DFT results

| crystal | space group | case | functional | calculated band gap [eV] |
|---|---|---|---|---|
| Ga2InN2As | Imm2 | +1.5% equibiaxial strain in (001), other strain components zero | r2SCAN | 0.0 |
| TaTlK2Se4 | I-42m | - | ωB97X | 7.4 |
| MgSr2Ba | P4/mmm | - | HSE06 | 0.0 |
| Cd3MgS3Se | P3m1 | (0001)-plane biaxial strain: -1.2% | SCAN0 | 2.9 |